First-principles data

We ran r2SCAN on monoclinic V$_{5}$Se$_{4}$ (space group C2/m) and found that its largest atomic moment is 2.17 μB, its magnetisation is 0.00 T and its size of the spin polarisation at Fermi level is 0.00 %.